Computed values

Compound; System; Theory; Remark; Result
α-cristobalite SiO2(101) with 4.9 Cl per nm²; "etch step (*O)SiCl3 + Cl2(g) → *OCl + SiCl4(g) (Cl2 breaking the last Si-O back bond; once the site has reacted with 2 HCl), 1.63 nm² cell"; transition-state theory on HSE06-D3(BJ)//r2SCAN+rVV10; "r2SCAN+rVV10 missed its lab check on barriers; a lower path may exist"; "log10 of the rate of crossing the barrier in s⁻¹ (from the gas at 1 Torr, per free site, 25 °C) -44.5; log10 of the rate of crossing the barrier in s⁻¹ (from the gas at 1 Torr, per free site, 250 °C) -24.5; log10 of the rate of crossing the barrier in s⁻¹ (from the gas at 1 Torr, per free site, 600 °C) -13.7; log10 of the rate constant of crossing the barrier in s⁻¹ (from the adsorbed state, 25 °C) -39.4; log10 of the rate constant of crossing the barrier in s⁻¹ (from the adsorbed state, 250 °C) -17.6; log10 of the rate constant of crossing the barrier in s⁻¹ (from the adsorbed state, 600 °C) -6.0"
Ge(111), with one H on each top Ge atom; etch step (*Ge)GeH3 + H2O(g) → *GeH + GeH3(OH)(g) (H2O breaking the last Ge-Ge back bond), 1.25 nm² cell; transition-state theory on rev-vdW-DF2//r2SCAN+rVV10; r2SCAN+rVV10 missed its lab check on barriers; "log10 of the rate of crossing the barrier in s⁻¹ (from the gas at 1 Torr, per free site, 25 °C) -21.3; log10 of the rate of crossing the barrier in s⁻¹ (from the gas at 1 Torr, per free site, 250 °C) -11.5; log10 of the rate of crossing the barrier in s⁻¹ (from the gas at 1 Torr, per free site, 600 °C) -6.1"